Q: What does GFN1-xTB (tight binding) give for ordered InP₀.₇₅As₀.₂₅ in P4̄3m, No. 215?
A: The atomic volume is 26.9 Å³/atom.

Task: estimate the DFT-LDA result for BGaP₂ in P4̄m2, No. 115.
Answer: calculated band gap Eg 0.21 eV

Task: estimate the DFT (PBEsol) result for YRbS₂ in R3̄m, No. 166.
Answer: incompressibility 46 GPa

Q: What does DFT (PBEsol) give for WVGe₄ in P4/mmm, No. 123?
A: The electron-phonon resistivity at 300 K is 20.3 uOhm cm.